Calculations on SiHF2(a) → SiHF(a) + F(a) on the Si-terminated (110) face of Mo5Si3 with rev-vdW-DF2 (remark: this method missed its lab check) yield a reaction barrier measured from the adsorbed reactant of 1.09 eV.
Calculations on the reaction Hf(cyclo[C(CH2)CHCHCHCH])(MeCp)* → Hf(MeCp)* + cyclo[C(CH2)CHCHCHCH]* on Hf/N-terminated HfN(100) with RPBE//rev-vdW-DF2 (remark: an adsorbate's ring lies on the surface, and has nearly left its metal; the barrier may be far too high, as the path may not begin at the reactant's lowest pose; DFT didn't follow the whole path) yield a reaction barrier measured from the adsorbed reactant of 1.23 eV.
With r2SCAN+rVV10//rev-vdW-DF2, we obtain for CH3C(CH)O(a) → CH2C(CH)O(a) + H(a) on RuAl(110)-Al/Ru (remark: the same calculation in rev-vdW-DF2 missed its lab check; the slab's lower magnetic state isn't used) a reaction barrier measured from the adsorbed reactant of 0.65 eV.
Calculations on the reaction CCCHCHCO* → CCHCHCC* + O* on Ir(100) with optB88-vdW//rev-vdW-DF2 (remark: the same calculation in rev-vdW-DF2 missed its lab check) yield a reaction barrier measured from the adsorbed reactant of 0.84 eV.
Calculations on the reaction Rh(EtCp)(chd)* → Rh(cyclo[C(CHCH3)CHCHCHCH])(chd)* + H* on Rh(211) precovered with 7.9 NH per nm² (1.78 nm² cell, chd: 1,3-cyclohexadiene) with optB88-vdW//rev-vdW-DF2 (remark: the same calculation in rev-vdW-DF2 missed its lab check on clean surfaces' barriers) yield a reaction barrier measured from the adsorbed reactant of 1.45 eV and a TS energy vs. gas-phase reactant of 0.26 eV.
With r2SCAN+rVV10//rev-vdW-DF2, we obtain for Si2H6* → SiH3SiH2* + H* on Co/Si-terminated CoSi(100) with 2.6 acac per nm² (1.56 nm² cell, acac: acetylacetonate) (remark: the same calculation in rev-vdW-DF2 missed its lab check on clean surfaces' barriers; the surface itself rearranges; the layer rearranges into a higher form than its reference, and a lower one may exist; it may split as it lands; the slab's lower magnetic state isn't used) a reaction barrier measured from the adsorbed reactant of 0.07 eV.
With r2SCAN+rVV10//rev-vdW-DF2, we obtain for the reaction Hf(cyclo[CCHCHCHCH])(N(CH3)2)3* → Hf(N(CH3)2)3* + cyclo[CCHCHCHCH]* on Si-terminated HfSi(210) (axes b < c < a) (remark: the same calculation in rev-vdW-DF2 missed its lab check; an adsorbate's ring lies on the surface, and has nearly left its metal) a reaction barrier measured from the adsorbed reactant of 0.97 eV.
With optB88-vdW//rev-vdW-DF2, we obtain for the reaction MoI4* → MoI3* + I* on Si-terminated Mo3Si(110) precovered with 3.7 N(CH3)2 per nm² (A = 1.35 nm²) (remark: the same calculation in rev-vdW-DF2 missed its lab check on clean surfaces' barriers; the layer rearranges into a higher form than its reference, and a lower one may exist; the barrier may be too high, as the path starts above the reactants' lowest state; the search may have missed a lower arrangement of the layer) a reaction barrier measured from the adsorbed reactant of 1.02 eV.
With r2SCAN+rVV10//rev-vdW-DF2, we obtain for H loss from CH3C(CH3)CH3* to form CH3C(CH2)CH3* and H* on the Si-terminated (112) facet of tetragonal-phase WSi2 already carrying 14.5 Si adatoms per nm² (A = 1.24 nm²) (remark: the same calculation in rev-vdW-DF2 missed its lab check on clean surfaces' barriers; the surface itself rearranges; the layer rearranges into a lower form than its reference; an adsorbed state may be short-lived; the search may have missed a lower arrangement of the layer) a reaction barrier measured from the adsorbed reactant of 1.94 eV.
With RPBE//rev-vdW-DF2, we obtain for the reaction Zr(CH3O)* → Zr* + CH3O* on Al-terminated D023-ZrAl3(110) a reaction barrier measured from the adsorbed reactant of 1.62 eV.
Calculations on the reaction Mo(NH3)P(PF3)3* → Mo(NH3)(PF3)3* + P* on Mo/N-terminated β-Mo2N(001) with rev-vdW-DF2 (remark: this method missed its lab check; the barrier may be too low, as DFT didn't follow the whole path) yield a reaction barrier measured from the adsorbed reactant of 0.26 eV.
Calculations on the surface reaction TiI4* → TiI3* + I* on the silicon-terminated (111) face of C54-phase TiSi2 at an initial CH3 coverage of 8.8 per nm² (A = 1.36 nm²) with optB88-vdW//rev-vdW-DF2 (remark: the same calculation in rev-vdW-DF2 missed its lab check on clean surfaces' barriers; the surface itself rearranges; the layer rearranges into a higher form than its reference, and a lower one may exist; may include a further rebuilding of the surface) yield a reaction barrier measured from the adsorbed reactant of 1.58 eV and a TS energy vs. gas-phase reactant of 0.78 eV.
With optB88-vdW//rev-vdW-DF2, we obtain for MoO2Br2(ads) → MoOBr2(ads) + O(ads) on Mo(110) at a Si precoverage of 10.7 nm⁻² (A = 1.12 nm²) (remark: the same calculation in rev-vdW-DF2 missed its lab check on clean surfaces' barriers; an adsorbed state may be short-lived) a reaction barrier measured from the adsorbed reactant of 0.67 eV.
Calculations on Al(CH3)2Cl* dissociation to Al(CH3)2* and Cl* on the Al/Rh-terminated RhAl(110) surface at a preadsorbed Al coverage of 15.8 nm⁻² (A = 1.01 nm²) with r2SCAN+rVV10//rev-vdW-DF2 (remark: the same calculation in rev-vdW-DF2 missed its lab check on clean surfaces' barriers; the surface itself rearranges) yield a reaction barrier measured from the adsorbed reactant of 0.30 eV, a TS energy vs. gas-phase reactant of -1.01 eV and a ΔΔE_TS (covered − clean, each vs. gas phase) of 0.82 eV.
Calculations on the elementary step Ru(C2H5)Cp(CO)2* → Ru(CH3CH)Cp(CO)2* + H* on the Ru(10-15) surface precovered with 8.9 NH species per nm² (A = 1.69 nm²) with rev-vdW-DF2 (remark: this method missed its lab check on clean surfaces' barriers) yield a reaction barrier measured from the adsorbed reactant of 0.15 eV and a TS energy vs. gas-phase reactant of -1.48 eV.
With optB88-vdW//rev-vdW-DF2, we obtain for the reaction Cu(dmap)2* → Cu(dmap)* + dmap* on Al-terminated θ-CuAl2(001) precovered with 5.5 C2H5 per nm² (1.83 nm² cell, dmap: 1-dimethylamino-2-propoxide) (remark: the same calculation in rev-vdW-DF2 missed its lab check on clean surfaces' barriers; the surface itself rearranges; the layer rearranges into a higher form than its reference, and a lower one may exist; an adsorbed state may be short-lived; it may split as it lands) a reaction barrier measured from the adsorbed reactant of 0.49 eV.